Relaxed structures from a DFT study of interstitial Au in Bi3SbTe6 (R-3m)

They can include metastable forms and reference structures, such as a clean host or a free molecule. Learned potentials proposed many of the starting structures, and made any amorphous part.

A periodic cell (AuBi18Sb6Te36, net moment 1 μB), relaxed in DD-RSH-CAM:
61
Lattice="-4.3691 -2.5225 -10.4233 8.7383 5.045 -10.4233 0 -15.1351 0" pbc="T T T"
Te 4.355 -12.586 -20.816
Te 4.387 -5.06 -20.798
Bi 4.293 -0.013 -18.787
Sb 4.345 -7.516 -18.737
Te 2.11 -13.881 -17.054
Te 4.257 -2.551 -17.075
Te 4.363 -10.013 -17.048
Te 2.243 -6.284 -17.035
Te 6.106 -1.546 -14.421
Te -0.005 -4.992 -14.254
Te 0.008 -12.64 -14.153
Te 4.351 -12.571 -14.233
Te 2.254 -8.749 -14.154
Te 6.471 -8.706 -14.115
Te 4.364 -5.103 -14.117
Te 2.049 -1.182 -14.128
Bi 6.553 -11.261 -12.493
Bi 4.31 0.018 -12.482
Sb -0.001 -15.078 -12.391
Bi -2.15 -11.334 -12.442
Bi 2.216 -11.315 -12.431
Bi 0.079 -7.489 -12.448
Sb 4.363 -7.518 -12.372
Bi 2.155 -3.763 -12.437
Bi 6.568 -3.809 -12.397
Bi -2.09 -3.713 -12.394
Te -2.214 -13.811 -10.366
Te 2.191 -13.829 -10.406
Te 4.369 -10.056 -10.386
Te 0.009 -9.99 -10.412
Te 6.547 -6.27 -10.351
Te 2.19 -6.241 -10.356
Te 0.005 -2.474 -10.376
Te 4.317 -2.502 -10.423
Te 6.557 1.291 -10.403
Te -2.089 -6.217 -10.287
Bi -2.208 -16.284 -8.394
Bi 0.01 -12.551 -8.389
Sb 4.364 -12.59 -8.381
Bi 6.495 -1.246 -8.424
Bi -2.198 -8.804 -8.3
Bi 2.209 -8.776 -8.333
Bi 6.523 -8.798 -8.323
Sb -0.027 -5.022 -8.35
Bi 4.338 -5.011 -8.274
Bi 2.161 -1.224 -8.3
Te 2.253 -11.342 -6.656
Te -2.158 -3.737 -6.674
Te 4.375 0.108 -6.655
Te -0.019 -14.999 -6.642
Te -2.217 -11.343 -6.623
Te -0.004 -7.474 -6.629
Te 4.376 -7.521 -6.538
Te 2.206 -3.705 -6.535
Au -1.114 -4.449 -4.021
Te 0.066 -2.087 -3.945
Te 0.005 -10.054 -3.77
Te 2.231 -13.786 -3.68
Te 2.164 -6.242 -3.631
Bi 0.004 -12.54 -1.979
Sb 0.198 -5.103 -1.731

A periodic cell (AuBi18Sb6Te36, charge -1), relaxed in DD-RSH-CAM:
61
Lattice="-4.3691 -2.5225 -10.4233 8.7383 5.045 -10.4233 0 -15.1351 0" pbc="T T T"
Te 4.333 -12.591 -20.76
Te 4.409 -5.118 -20.738
Sb 4.429 -7.597 -18.781
Bi 4.343 -0.048 -18.796
Te 2.35 -6.408 -17.081
Te 4.419 -10.076 -17.018
Te 4.387 -2.522 -16.976
Te 2.176 1.205 -17.031
Te 0.415 -5.263 -14.387
Te 4.366 2.517 -14.158
Te 0.058 -12.618 -14.102
Te 2.293 -8.833 -14.103
Te 6.545 -8.835 -14.101
Te 4.44 -5.139 -14.101
Te 6.605 -1.315 -14.082
Te 2.149 -1.243 -14.128
Sb 0.058 -15.09 -12.387
Bi -2.158 -11.348 -12.405
Bi 2.248 -11.349 -12.379
Bi 0.066 -7.57 -12.409
Sb 4.433 -7.591 -12.38
Bi 2.224 -3.797 -12.417
Bi 6.598 -3.824 -12.375
Bi 4.388 -0.008 -12.407
Bi 6.554 3.743 -12.375
Au -2.156 -3.784 -11.439
Te -2.108 -13.903 -10.387
Te 0.014 -10.09 -10.354
Te -2.167 -6.383 -10.376
Te 2.225 -6.283 -10.388
Te 6.551 1.213 -10.367
Te 4.399 -10.077 -10.341
Te 6.582 -6.355 -10.346
Te 0.083 -2.493 -10.347
Te 4.401 -2.536 -10.348
Te 2.241 1.261 -10.334
Bi -0.003 -12.616 -8.333
Bi 6.595 -8.866 -8.284
Bi -2.185 -8.784 -8.314
Bi 2.23 -8.801 -8.341
Bi 4.404 -5.114 -8.323
Sb 0.024 -5.044 -8.349
Bi -2.143 -1.27 -8.306
Bi 2.169 -1.283 -8.316
Bi 6.589 -1.288 -8.308
Sb 4.378 2.512 -8.336
Te 2.267 -11.316 -6.67
Te -2.157 -3.867 -6.7
Te -2.204 -11.418 -6.626
Te 0.021 -7.481 -6.625
Te 2.166 -3.832 -6.624
Te 4.435 0.078 -6.614
Te 4.368 -7.565 -6.528
Te 0.04 0.001 -6.544
Te 2.326 -13.393 -3.848
Te -0.38 -2.902 -3.802
Te 0.025 -10.081 -3.739
Te 2.141 -6.277 -3.674
Bi 2.188 -1.278 -3.741
Bi 0.057 -12.578 -1.981
Sb -0.006 -5.103 -1.92
